PBEsol gives N6Nb4TaV (#174) a DOS within ~0.4 eV of EF of 0.220 states/eV per atom.
WC gives KMnH3 (Pm-3m) (spins ferromagnetic) (remark: doubtful) a DOS within ~0.4 eV of EF of 0.337 states/eV per atom and a spin polarisation in the vicinity of the Fermi level of -63.06 %.
PBEsol gives Ba2FeSnO6 (Cmmm) a DOS within ~0.4 eV of EF of 0.118 states/eV per atom, a max. atomic spin moment ms of 3.214 μB and a ΔE relative to P4/mmm of -0.72 meV atom⁻¹.
PBE predicts that ZrTa3Nb4N8 (P3m1) (+0.5% biaxial strain in the (0001) plane) has a DOS within ~0.4 eV of EF of 0.244 states/eV per atom, an E_strained − E_unstrained of 1.094 meV atom⁻¹ and an average in-plane stress (σxx + σyy)/2 (tensile > 0) of 3.444 GPa.
LDA gives Cu3O4 (#227) a DOS within ~0.4 eV of EF of 0.989 states/eV per atom, a spin polarisation in the vicinity of the Fermi level of 7.34 % and a max. atomic spin moment ms of 0.205 μB.
LDA gives Ta2VC3 (C2/m) (C2/m order) a DOS within ~0.4 eV of EF of 0.423 states/eV per atom.
SCAN predicts that CN2NbTaV (#38) ((010) in-plane biaxial strain of +1.5%) has a DOS within ~0.4 eV of EF of 0.281 states/eV per atom.
PBE predicts that Co3NiSi4 (P21) (+4.5% biaxial strain in the (100) plane, other dimensions held) (remark: doubtful: the average over energy may be far from the value at the Fermi level itself, and can even change the other way) has a DOS within ~0.4 eV of EF of 0.430 states/eV per atom.
PBE gives OTi3 (#149) a DOS within ~0.4 eV of EF of 0.622 states/eV per atom.
PBE predicts that NbO9Sr3Ti2 (#123) ((001) in-plane biaxial strain of -4.5%) (remark: doubtful) has a DOS within ~0.4 eV of EF of 0.173 states/eV per atom.
optB86b-vdW predicts that LiNa5Se6 (#189) (at 4.5 GPa) (remark: doubtful: the k-mesh, or the interpolation on it, may be too coarse) has a DOS within ~0.4 eV of EF of 0.295 states/eV per atom.
r2SCAN predicts that Ge3Hf5 (#193) has a DOS within ~0.4 eV of EF of 0.451 states/eV per atom.